Ag3TlZrS4 in P-43m, no. 215, (001)-plane biaxial strain: -1% / r²SCAN / orientationally averaged effective hole mass (harmonic average) 0.806 m0 / ΔE vs. the undeformed cell 1.170 meV/atom / average in-plane stress (tensile positive) -0.653 GPa
Fe2Co2Al3Si in P4/mmm, +1% uniaxial strain along [001] / GGA-PBEsol / avg. transverse strain εT -0.365 %